Computed values

DFT (PBEsol) predicts that a two-dimensional structure of GeCrTe3 (R-3, #148) (2-layer slab) has a CBM depth below vacuum of 4.70 eV.
DFT (r2SCAN) gives the (001) surface of MgCuAl2 (Cmcm) (3.5 Å film) a D(E) averaged from about 0.2 eV below to about 0.2 eV above E_F of 0.763 states/eV per atom.
DFT (r2SCAN) predicts that the (11-20) ordered Mg0.2Cd0.4Zn0.4Te surface (R3m, #160) (4.5 Å thick) has a mean nearest-neighbour distance of 2.645 angstrom, a height difference between the highest and lowest nuclei in the film of 2.947 angstrom and a smallest interatomic separation of 2.566 angstrom.
DFT (PBE) gives Mn3Co3Ge2 (Amm2, #38) a ΔE_f of -0.07 eV atom⁻¹.
PET-OMat-S (machine-learned potential) predicts that substitutional P on the N site (P_N) in B1 ZrN (1 in every 16 substituted) has an energy of substitution of 2.93 eV.
DFT (PBEsol) gives TiRuO4 (I4_1md, #109) an average volume per atom of 10.3 Å^3/atom.
r2SCAN+D3(BJ) predicts that the (110) NaCl-type BaO surface (11.9 Å thick) has an IP of 2.76 eV. Experimentally, BaO (Fm-3m) has an ionisation energy of 5 eV (photoemission threshold).
DFT (PBEsol) predicts that pyrochlore In2Ge2O7 has a calculated maximum bandgap in the neighbourhood of the Fermi energy of 1.309 eV and a calculated HOMO-LUMO gap of 1.309 eV. In experiments on In2Ge2O7 (C2/m), the band gap is 4.43 eV.
TPSS gives a neutral Si vacancy (V_Si) (site 2 of 2) in ordered Ge0.5Si2.5N4 (I-4, #82) (28-atom host supercell, chemical potentials taken from the elemental phases) (remark: doubtful: it includes the strain energy of another functional's geometry) an E_form of 10.18 eV.
DFT (LDA) gives the (010) surface of Al3PAsSb (Cm) (4.1 Å film) a calculated E_g of 1.75 eV.
DFT (LDA) gives Ti2Fe4SnC (P4/mmm, #123) a calculated density of 8.406 g cm⁻³, a mean nearest-neighbour distance of 2.394 angstrom, a mean separation ⟨d⟩ between tin and its 8 closest neighbors of 2.527 angstrom and a mean separation ⟨d⟩ between carbon and its 8 closest neighbors of 2.349 angstrom.
PET-OMat-S (machine-learned potential) gives AuCuSb2 (P-3m1, #164) an average volume per atom of 22.1 Å^3/atom.
MACE-MPA-0 (machine-learned potential) predicts that S substituting for N in Sr2NCl (R-3m) (1 in 7) has an energy of substitution of -1.62 eV.
DFT (PBEsol) gives the (10-10) h-MgO surface (18.3 Å thick) a CBM depth below vacuum of 2.24 eV. In experiments on MgO (Fm-3m), the electron affinity is 1 eV.
MACE-MPA-0 (machine-learned potential) predicts that the (001) ordered NiGe0.5Si0.5 surface (P2_1/m, #11) (17.0 Å thick) has a surface energy γ of 1.30 J/m².
DFT (r2SCAN) predicts that substitutional Pb on the Ge site (Pb_Ge) (next to 4 Pd and 5 Pt) in PdPtGe (Cm, #8) (1 in every 9 substituted) has a D(E) averaged from about 0.4 eV below to about 0.4 eV above E_F of 0.207 states/eV per atom.
hybrid DFT (HSE06) predicts that a two-dimensional structure of Na2ReI6 has a CBM depth below vacuum of 4.64 eV.
DFT (PBEsol) predicts that the (001) HfSnSe4 surface (I4_1/a, #88) (3.4 Å thick) (remark: doubtful) has a D(E) averaged from about 0.2 eV below to about 0.2 eV above E_F of 0.588 states/eV per atom.
MACE-MPA-0 (machine-learned potential) predicts that SrMg2Ag (P4/mmm, #123) has an average volume per atom of 26.6 Å^3/atom.
DFT (r2SCAN) predicts that a neutral Se-on-Hg antisite in CdHgBe3Se5 (Imm2) (50-atom cell) has a calculated maximum bandgap in the neighbourhood of the Fermi energy of 1.339 eV and a calculated HOMO-LUMO gap of 1.339 eV.
r2SCAN+D3(BJ) predicts that a neutral Se vacancy (V_Se) (next to 3 Ti) in TiSn2S4Se2 (P3m1, #156) (cell size N_atoms = 36) (remark: doubtful) has a total spin moment m_s of the cell of 1.998 Bohr magnetons.
HSE06@PBE predicts that ordered Sn0.5Ge0.5O2 (Cmmm, #65) has a calculated maximum bandgap in the neighbourhood of the Fermi energy of 3.074 eV and a calculated HOMO-LUMO gap of 3.074 eV.
hybrid DFT (HSE06) predicts that the (110) surface of TiSnS4 (Imma) (12.5 Å film) has an IP of 6.58 eV.
PBE+D3(BJ) predicts that the neutral B interstitial (B_i) in Cu2H (C2/m, #12) (cell size N_atoms = 36) has a D(E) averaged from about 0.4 eV below to about 0.4 eV above E_F of 0.171 states/eV per atom.
DFT (PBE) gives substitutional Si on the Ga site (Si_Ga) (site 1 of 2) in Ga2AlP3 (P3m1, #156) (1 in every 8 substituted) (remark: doubtful: it includes the strain energy of another functional's geometry) an energy of substitution of 1.32 eV.
SCAN gives substitutional S on the N site (S_N) in delta-HfN (dopant: S, 12.5%) a D(E) averaged from about 0.4 eV below to about 0.4 eV above E_F of 0.238 states/eV per atom.
r2SCAN+rVV10 gives a two-dimensional structure of H2MnO2 an IP of 2.03 eV.
DFT (PBEsol) predicts that the (001) Ta3GeSi5 surface (C2, #5) (6.6 Å thick) has a mean nearest-neighbour distance of 2.608 angstrom, a height difference between the highest and lowest nuclei in the film of 4.646 angstrom and a smallest interatomic separation of 2.549 angstrom.
MACE-MPA-0 (machine-learned potential) gives HfTiGeSi3 (C2) a ΔE_f of -0.45 eV atom⁻¹.
DFT (PBEsol) predicts that a neutral vanadium vacancy (Vac_V) in InVC2 (R3m, #160) (cell size N_atoms = 28) has a mean outward relaxation of the nearest neighbours around the defect of 0.964 angstrom and a largest atomic shift in the host crystal of 3.030 angstrom.
PET-OMat-S (machine-learned potential) predicts that substitutional Zr on the Hf site (Zr_Hf) in C15 HfMo2 (1 in every 8 substituted) has an energy of substitution of 0.08 eV.
HSE06@PBE predicts that the (11-20) ordered Cd0.5Zn0.5S surface (P3m1, #156) (5.9 Å thick) has an IP of 6.84 eV.